| Formula | Symmetry | System | Theory | Remark | Conduction band minimum below the vacuum level [eV] | experiment |
|---|---|---|---|---|---|---|
| tetragonal ordered InAs0.5Sb0.5 | I-42d, no. 122 | (110) facet, 6.7 Å film | DFT (LDA) | - | 4.68 | - |
| Cd2P3I | C2/c | (010) surface, 4.6 Å film | DFT (r2SCAN) | - | 3.96 | - |
| orthorhombic ordered Mg0.4Zn0.6S | Imm2, no. 44 | (100) facet, 3.9 Å film | DFT (r2SCAN) | - | 2.92 | - |
| monoclinic strontium vanadium oxide (Sr3V2O8) | C2, no. 5 | (100) facet, 4.4 Å film | BLYP | - | 1.04 | - |
| rhombohedral potassium sodium mercury arsenide (K2Na2HgAs2) | R-3m, no. 166 | (11-20) facet, 10.6 Å film | MS0 | - | 2.27 | - |
| MgZn2O3 | P-3m1 | (10-10) surface, 5.2 Å film | DFT (LDA) | - | 4.88 | - |
| rhombohedral magnesium lutetium aluminum oxide (MgLuAlO4) | R3m, no. 160 | (11-20) facet, 5.0 Å film | HISS | - | 1.53 | - |
| trigonal ordered InP0.75As0.25 | P3m1, no. 156 | (11-20) facet, 10.5 Å film | hybrid DFT (HSE06) | - | 3.78 | - |
| monoclinic indium telluride (In2Te5) | C2/m, no. 12 | atomically thin sheet, 4 layers | rVV10 | - | 4.41 | - |
| monoclinic calcium oxide (CaO2) | C2/c, no. 15 | (010) facet, 3.5 Å film | DFT (LDA) | - | 2.64 | - |
| KBiS2 | P-3m1 | (10-10) surface, 10.5 Å film | PBEsol+D3(BJ) | - | 3.37 | - |
| NaAuC2 | P4/mmm | (110) surface, 5.3 Å film | DFT (LDA) | - | 3.96 | - |
| monoclinic ordered W0.8Mo0.2S1.4Se0.6 | Cm, no. 8 | atomically thin sheet, 2 layers | r2SCAN+rVV10+SOC | doubtful | 4.27 | - |
| orthorhombic LuFeO3 | Pnma | (100) surface, 11.0 Å film | r2SCAN+rVV10 | - | 4.48 | - |
| rhombohedral potassium iridium selenide (KIrSe2) | R-3m, no. 166 | (11-20) facet, 9.7 Å film | hybrid DFT (HSE06) | - | 2.98 | - |
| tetragonal aluminum nitride (AlN) | P42/mnm, no. 136 | (110) facet, 16.8 Å film | hybrid DFT (HSE06) | - | 2.79 | AlN (wurtzite, P63mc): electron affinity 1.9 eV (298 K) |
| orthorhombic intermetallic BaCaSn | Pnma, no. 62 | (001) facet, 14.3 Å film | DFT (r2SCAN) | - | 1.84 | - |
| rhombohedral magnesium lutetium titanium oxide (MgLu2TiO6) | R-3, no. 148 | (11-20) facet, 10.9 Å film | BEEF-vdW | - | 3.12 | - |
| orthorhombic ordered In0.5Ga0.5As | Pmc21, no. 26 | (010) facet, 7.2 Å film | DFT-PBEsol | - | 3.93 | - |
| orthorhombic CoPSe | Pca21, no. 29 | (010) facet, 11.1 Å film | DFT-PBEsol | - | 4.73 | - |
| monoclinic copper zirconium sulfide (Cu2ZrS3) | C2/m, no. 12 | (001) facet, 6.4 Å film | hybrid DFT (HSE06) | - | 3.71 | - |
| triclinic ordered ReS0.5Se0.5Te | P-1, no. 2 | atomically thin sheet, 3 layers | HISS | - | 4.02 | - |
| monoclinic potassium palladium fluoride (K2PdF4) | C2/m, no. 12 | (110) facet, 5.0 Å film | DFT-PBEsol | - | 2.44 | - |
| cubic LiPF6 | Fm-3m, no. 225 | (110) facet, 12.9 Å film | hybrid DFT (HSE06) | - | 1.49 | - |